HSE06 on r2SCAN geometries gives a Ga atom (bonded to 4 O at 1.83 to 1.88 Å) (the higher in coupling of 2 such) in amorphous gallium zinc oxide with an atomic Ga:Zn ratio of 2:1 (pristine structure from quench run 8) (remark: such values missed their lab check; a learned potential made the glass) a ⁷¹Ga QCC (C_Q) of 15.4 MHz. LAK on r2SCAN geometries predicts that a Ga atom (with a share of the trapped electrons; neighbours O at 1.85, 1.90, 1.98 and 2.34 Å; nearest metal Ga at 2.39 Å; 4.15 Å from the defect) at interstitial H (charge -1; as a hydroxyl; nearest metals Ga at 2.4 Å, Zn at 2.5 Å, Zn at 2.5 Å, Ga at 2.6 Å and Ga at 2.7 Å) in amorphous gallium zinc oxide with an atomic Ga:Zn ratio of 5:1 (remark: such values missed their lab check; a learned potential made the glass; metals trap two of the electrons; includes a lasting rearrangement of the glass) has a ⁷¹Ga QCC (C_Q) of -26.1 MHz and a quadrupole asymmetry parameter η of 0.29. LAK on r2SCAN geometries gives a Ga atom (bonded to 4 O; 3.46 Å from the defect) at an O vacancy (charge 0; the missing O was bonded to 4 Ga; nearest metals Ga at 1.2 Å, Ga at 1.7 Å, Ga at 2.2 Å, Ga at 2.5 Å and Ga at 3.5 Å) in glassy Ga2O3 (remark: such values missed their lab check; a learned potential made the glass; the sign means little, as η is near 1) a ⁷¹Ga QCC (C_Q) of -8.5 MHz. HSE06 on r2SCAN geometries predicts that a Ga atom (bonded to 4 O; 3.78 Å from the defect) at an O vacancy with one H 3.2 Å away (charge -1; as H on metal; the missing O was bonded to 3 Ga; the metals nearest to the vacant site are Ga at 1.6 Å, In at 1.8 Å, Ga at 2.1 Å, Ga at 3.1 Å and Ga at 3.4 Å) in amorphous indium gallium oxide with an atomic In:Ga ratio of 1:5 (remark: such values missed their lab check; a learned potential made the glass; metals trap two of the electrons, and in HSE06 such forms are almost never as stable as charge +1) has a ⁷¹Ga QCC (C_Q) of -17.6 MHz. LAK on r2SCAN geometries predicts that a Ga atom (bonded to 4 O; 3.25 Å from the defect) at an O vacancy holding one H (charge +1; as H on metal; the missing O was bonded to 1 In and 3 Ga; nearest metals Ga at 1.9 Å, Ga at 2.1 Å, Ga at 2.5 Å, In at 2.5 Å and Ga at 3.2 Å) in non-crystalline In–Ga–Zn oxide with [In]:[Ga]:[Zn] = 1:4:1 (remark: such values missed their lab check; a learned potential made the glass) has a ⁷¹Ga QCC (C_Q) of 26.1 MHz. HSE06 on r2SCAN geometries gives a Ga atom (bonded to 4 O; 3.94 Å from the defect) at interstitial H (charge -1; as a hydroxyl; nearest metals Zn at 2.2 Å, Zn at 2.4 Å, Ga at 2.5 Å, Ga at 3.0 Å and Ga at 3.0 Å) in amorphous Ga-Zn oxide (Ga:Zn = 1:1) (remark: such values missed their lab check; a learned potential made the glass; metals trap two of the electrons; includes a lasting rearrangement of the glass) a ⁷¹Ga QCC (C_Q) of 10.4 MHz. r2SCAN gives a Ga atom (bonded to 5 O at 1.85 to 2.08 Å) in amorphous indium gallium oxide with an atomic In:Ga ratio of 1:2 (pristine structure from quench run 4) (remark: such values missed their lab check; a learned potential made the glass) a ⁷¹Ga QCC (C_Q) of -11.4 MHz and a quadrupole asymmetry parameter η of 0.60.